Simulation summary

Within r²SCAN+U, Ni$_{2}$Mn$_{3}$O$_{8}$ (C2/m, monoclinic) is found to have a gain of a spin spiral over the lowest collinear order of 0.0 meV per magnetic atom, a twist of the spin spiral of 0 ° per nm, an angle from collinear of the spiral's nearest spins that turn of 0.00 ° and a share of a twist's cost that competing couplings take away of 10 %. NiMnIn$_{2}$O$_{6}$ (P2$_{1}$/c, monoclinic) was studied in r²SCAN+U, where its gain of a spin spiral over the lowest collinear order equals 0.0 meV per magnetic atom, its twist of the spin spiral equals 0 ° per nm, its angle from collinear of the spiral's nearest spins that turn equals 0.00 ° and its share of a twist's cost that competing couplings take away equals 35 %.